Crystal  Case  Method  Remark  Result
gas-phase reaction Cu(thd)2 + H2 → CuH(thd) + Hthd  thd: 2,2,6,6-tetramethyl-3,5-heptanedionato  PBE0-D3(BJ)  not checked against measurements  heat of reaction at 298 K (ΔH, negative if exothermic) 133.6 kJ/mol; reaction entropy ΔS_r (298 K, 1 bar) 91 J/(mol K)
the gas-phase reaction Al(OMe)3 + NH3 → Al(NH2)(OMe)2 + MeOH  -  r²SCAN-D4//PBE0-D3(BJ)  not checked against measurements  heat of reaction at 298 K (ΔH, negative if exothermic) 43.7 kJ/mol
the gas-phase reaction Al(OtBu)3 + HF → AlF(OtBu)2 + tBuOH  -  ωB97M-V//PBE0-D3(BJ)  not checked against measurements  heat of reaction at 298 K (ΔH, negative if exothermic) -39.7 kJ/mol; Gibbs free energy change of the reaction at 298 K and 1 bar -55 kJ/mol; Gibbs free energy change of the reaction at 500 K and 1 bar -68 kJ/mol; Gibbs free energy change of the reaction at 700 K and 1 bar -81 kJ/mol
gas-phase reaction AlH2(EtCp) → AlH2 + EtCp  -  CCSD(T)//PBE0-D3(BJ)  not checked against measurements  ΔH_rxn at 298 K 333.0 kJ/mol
gas-phase reaction Nb(NMe2)5 + H2O → Nb(NMe2)4(OH) + HNMe2  -  ωB97M-V//PBE0-D3(BJ)  not checked against measurements  heat of reaction at 298 K (ΔH, negative if exothermic) -45.6 kJ/mol; Gibbs free energy change of the reaction at 298 K and 1 bar -60 kJ/mol; Gibbs free energy change of the reaction at 500 K and 1 bar -69 kJ/mol; Gibbs free energy change of the reaction at 700 K and 1 bar -77 kJ/mol
vapor-phase abstraction reaction of MoOF₄ with hydrogen atoms producing MoOF₃ and HF  -  r²SCAN-D4//ωB97X-D3(BJ)  the same calculation in ωB97M-V missed its lab check on transition metals' reaction enthalpies  heat of reaction ΔH at 298 K -84.1 kJ/mol
the gas-phase protolysis Al(CH3)2Cl + N2H4 → Al(NH2NH)(CH3)Cl + CH4  -  CCSD(T)//ωB97X-D3(BJ)  -  heat of reaction ΔH at 298 K -106.8 kJ/mol
gas-phase reaction Be(NEtMe)2 → Be(NHMe)(NEtMe) + C2H4  -  ωB97M-V//PBE0-D3(BJ)  not checked against measurements  heat of reaction at 298 K (ΔH, negative if exothermic) 81.9 kJ/mol; Gibbs free energy change of the reaction at 298 K and 1 bar 30 kJ/mol; Gibbs free energy change of the reaction at 500 K and 1 bar -7 kJ/mol; Gibbs free energy change of the reaction at 700 K and 1 bar -43 kJ/mol
the gas-phase reaction CH2F2 → CHF2 + H  -  RPBE//PBE0-D3(BJ)  not checked against measurements  ΔH_rxn at 298 K 392.0 kJ/mol
gas-phase reaction Fe(acac)3 + H2O → Fe(OH)(acac)2 + Hacac  acac: acetylacetonato  r²SCAN-D4//PBE0-D3(BJ)  not checked against measurements; a ground state's spin is unsure  heat of reaction at 298 K (ΔH, negative if exothermic) 54.2 kJ/mol
gas-phase reaction AlH2(CH3CH(CH3)O) → AlH(CH3CH(CH3)O) + H  -  ωB97M(2)//PBE0-D3(BJ)  not checked against measurements  ΔH_rxn at 298 K 355.5 kJ/mol
the gas-phase ligand exchange WF6 + SiH3N(CH3)2 → W(N(CH3)2)F5 + SiH3F  -  CCSD(T)//ωB97X-D3(BJ)  not checked against measurements  heat of reaction ΔH at 298 K -79.1 kJ/mol
gas-phase reaction TaF5 + H2O → TaF4(OH) + HF  -  ωB97M(2)//PBE0-D3(BJ)  not checked against measurements  heat of reaction at 298 K (ΔH, negative if exothermic) 23.7 kJ/mol
the gas-phase reaction BiH2(OiPr) → BiH3 + Me2CO  -  ωB97M-V//PBE0-D3(BJ)  not checked against measurements  heat of reaction at 298 K (ΔH, negative if exothermic) 38.7 kJ/mol; Gibbs free energy change of the reaction at 298 K and 1 bar -8 kJ/mol; Gibbs free energy change of the reaction at 500 K and 1 bar -40 kJ/mol; Gibbs free energy change of the reaction at 700 K and 1 bar -71 kJ/mol
gas-phase reaction MoCl5 + Si(OSiH3)3 → MoCl4 + SiCl(OSiH3)3  second reactant: a molecular model of an E′ centre, which is a threefold Si with an unpaired electron; surface modeled: silica  PBE0-D3(BJ)//ωB97X-D3(BJ)  not checked against measurements  heat of reaction ΔH at 298 K -311.4 kJ/mol
the gas-phase addition VOCl3 + HCl → V(OH)Cl4  -  ωB97M-V//ωB97X-D3(BJ)  not checked against measurements  heat of reaction ΔH at 298 K 101.1 kJ/mol; Δ_rG(100 °C, 1 bar) 152.9 kJ/mol; Δ_rG(200 °C, 1 bar) 166.9 kJ/mol; Δ_rG(300 °C, 1 bar) 180.9 kJ/mol; Δ_rG(400 °C, 1 bar) 194.7 kJ/mol
gas-phase reaction cyclo[CH2CH2CH2CH2CH2CH2] → cyclo[CH2CH2CH2CH2CH2CH] + H  -  RPBE//PBE0-D3(BJ)  -  ΔH_rxn at 298 K 380.1 kJ/mol
gas-phase reaction Al(acac)(CH3)2 → Al(CH3C(O)CHC(CH2)O)(CH3) + CH4  acac: acetylacetonate  ωB97M-V//PBE0-D3(BJ)  this method missed its lab check  ΔH_rxn at 298 K 97.6 kJ/mol
gas-phase reaction Sc(Me-amd)3 → Sc(Me-amd)2(CH3) + CH3NCNCH3  Me-amd: N,N'-dimethylacetamidinate  ωB97M(2)//PBE0-D3(BJ)  not checked against measurements  ΔH_rxn at 298 K 282.7 kJ/mol
the gas-phase reaction InMe2(NHiPr) → InHMe2 + HN=CMe2  -  r²SCAN-D4//PBE0-D3(BJ)  not checked against measurements  heat of reaction at 298 K (ΔH, negative if exothermic) 97.6 kJ/mol
gas-phase reaction Al(CH3CH(CH2)CH3)2(CH3) → Al(CH3CH(CH2)CH3)2 + CH3  -  RPBE//PBE0-D3(BJ)  not checked against measurements  ΔH_rxn at 298 K 307.3 kJ/mol
Ti(CH₃)Cl₃ + SiH₄ → Ti(SiH₃)(CH₃)Cl₂ + HCl (silylation, gas phase)  -  CCSD(T)//ωB97X-D3(BJ)  not checked against measurements  heat of reaction ΔH at 298 K 186.7 kJ/mol
gas-phase reaction WH2Cp2 → WH2Cp + Cp  -  ωB97M(2)//PBE0-D3(BJ)  not checked against measurements; far from the other functionals; a ground state's spin is unsure  ΔH_rxn at 298 K 580.8 kJ/mol
gas-phase reaction SiCl(CH3)3 + Si(NH2)4 → Si(CH3)3(NH2) + SiCl(NH2)3  second reactant: a molecular model of an amino group; surface modeled: silicon nitride  ωB97M-V//ωB97X-D3(BJ)  not checked against measurements  heat of reaction ΔH at 298 K 15.1 kJ/mol; Δ_rG(100 °C, 1 bar) 2.6 kJ/mol; Δ_rG(200 °C, 1 bar) -0.6 kJ/mol; Δ_rG(300 °C, 1 bar) -3.9 kJ/mol; Δ_rG(400 °C, 1 bar) -7.3 kJ/mol
gas-phase reaction CH3C(NH)NH2 → NH2CNH + CH3  -  PBE0-D3(BJ)  not checked against measurements  ΔH_rxn at 298 K 368.6 kJ/mol; reaction entropy ΔS at T = 298 K and p = 1 bar 168 J/(mol K)
gas-phase reaction Hf(MeCp)2(CH3)2 + Si(O)(OSiH3)2 → Hf(OSi(CH3)(OSiH3)2)(MeCp)2(CH3)  second reactant: a molecular model of a silanone, which is an Si=O; surface modeled: silica  PBE0-D3(BJ)//ωB97X-D3(BJ)  not checked against measurements  heat of reaction ΔH at 298 K -404.7 kJ/mol
gas-phase reaction Rh(allyl)(C2H4)2 + H2 → RhH(C2H4)2 + propene  -  ωB97M-V//PBE0-D3(BJ)  not checked against measurements  heat of reaction at 298 K (ΔH, negative if exothermic) 66.0 kJ/mol; Gibbs free energy change of the reaction at 298 K and 1 bar 44 kJ/mol; Gibbs free energy change of the reaction at 500 K and 1 bar 30 kJ/mol; Gibbs free energy change of the reaction at 700 K and 1 bar 18 kJ/mol
gas-phase reaction MoOI4 → MoOI3 + I  -  r²SCAN-D4//PBE0-D3(BJ)  not checked against measurements  ΔH_rxn at 298 K 87.6 kJ/mol
the gas-phase oxidative addition Ir(EtCp) + HI → IrH(EtCp)I  -  ωB97M-V//ωB97X-D3(BJ)  this method missed its lab check on transition metals' reaction enthalpies; strong spin-orbit coupling is left out  heat of reaction ΔH at 298 K -377.4 kJ/mol; Δ_rG(100 °C, 1 bar) -314.3 kJ/mol; Δ_rG(200 °C, 1 bar) -296.8 kJ/mol; Δ_rG(300 °C, 1 bar) -279.3 kJ/mol; Δ_rG(400 °C, 1 bar) -261.8 kJ/mol
vapor-phase conversion of Hf(CH₃O)₄ and BH₃ into HfH(CH₃O)₃ and BH₂OCH₃ by exchange of ligands  -  PW6B95-D3(BJ)//ωB97X-D3(BJ)  not checked against measurements  heat of reaction ΔH at 298 K 1.2 kJ/mol
gas-phase reaction MoCl5 + cyclo[NHSiH2NHSiH2] → Mo(cyclo[NSiH2NHSiH2])Cl4 + HCl  second reactant: a molecular model of a silazane ring of two Si; surface modeled: silicon nitride  PBE0-D3(BJ)//ωB97X-D3(BJ)  not checked against measurements; a structure keeps a stray imaginary mode  heat of reaction ΔH at 298 K -47.7 kJ/mol
vapor-phase conversion of ScCl₃ and AlH(CH₃)₂ into ScHCl₂ and Al(CH₃)₂Cl by exchange of ligands  -  PBE0-D3(BJ)//ωB97X-D3(BJ)  not checked against measurements  heat of reaction ΔH at 298 K 49.4 kJ/mol